First-principles data

- Ca$_{2}$Co$_{3}$Au (R$\bar{3}$m, No. 166): HSE (remark: doubtful; without LO-TO splitting) highest zone-center phonon frequency 241 cm-1
- CaPdSn (P2$_{1}$/c, No. 14): GGA-PBEsol (remark: without LO-TO splitting) highest zone-center phonon frequency 218 cm-1
- Hf$_{9}$Pd$_{11}$ (I4/m, No. 87): MACE-MPA-0 (machine-learned potential) (remark: without LO-TO splitting) highest zone-center phonon frequency 153 cm-1
- Pb$_{3}$Sn$_{2}$HgTe$_{6}$ (C2/m, No. 12): PET-MAD-S 1.6 (machine-learned potential) (remark: without LO-TO splitting) highest zone-center phonon frequency 108 cm-1
- LiZrPdIn (P4/nmm, No. 129): GGA-PBEsol (remark: without LO-TO splitting) highest zone-center phonon frequency 359 cm-1
- LuCuSn$_{2}$ (P4/nmm, No. 129): PET-OMAD-S (machine-learned potential) (remark: without LO-TO splitting) highest zone-center phonon frequency 178 cm-1
- Pb$_{4}$ZnS$_{4}$Se (R3m, No. 160): SevenNet-0 (machine-learned potential) (remark: without LO-TO splitting) highest zone-center phonon frequency 253 cm-1
- Zr$_{3}$C$_{2}$ (P4/mbm, No. 127): GGA-PBEsol (remark: without LO-TO splitting) highest zone-center phonon frequency 574 cm-1
- Ti$_{2}$Ir$_{2}$Co$_{2}$MgGa (P$\bar{4}$m2, No. 115): GGA-PBEsol (remark: without LO-TO splitting) highest zone-center phonon frequency 379 cm-1
- Rb$_{2}$CuBrCl$_{2}$I (Amm2, No. 38): PET-OMat-S (machine-learned potential) (remark: not the ground state; without LO-TO splitting) highest zone-center phonon frequency 292 cm-1
- ZrHfGaC (P3m1, No. 156): MACE-MPA-0 (machine-learned potential) (remark: without LO-TO splitting) highest zone-center phonon frequency 455 cm-1
- Y6O6TeS2 (P-31m): MACE-MPA-0 (machine-learned potential) (remark: without LO-TO splitting) highest zone-center phonon frequency 443 cm-1
- C$_{3}$NH$_{5}$Cl, atomically thin sheet: HSEsol (remark: without LO-TO splitting) highest zone-center phonon frequency 3205 cm-1
- NbW5Mo6 (Immm): PET-OMat-S (machine-learned potential) (remark: without LO-TO splitting) highest zone-center phonon frequency 259 cm-1
- C$_{10}$H$_{20}$N$_{6}$NiO$_{8}$S$_{2}$ (P$\bar{1}$, No. 2), pressurized to 2 GPa: r2SCAN+D3(BJ) (remark: without LO-TO splitting) highest zone-center phonon frequency 3333 cm-1
- Cs3LuF6 (Fm-3m): PET-MAD-S 1.6 (machine-learned potential) (remark: without LO-TO splitting) highest zone-center phonon frequency 499 cm-1